Computed values

PBEsol+D3 gives SiCN2 (Pmn21) (remark: doubtful: it includes the strain energy of another functional's geometry) an energy of mixing from CN and SiN in the Pnnm structure of 260.3 meV/atom.
RPA@r²SCAN predicts that Si$_{3}$CN$_{4}$ (Pm) has an energy of mixing from CN and SiN in the Pnnm structure of 183.5 meV/atom.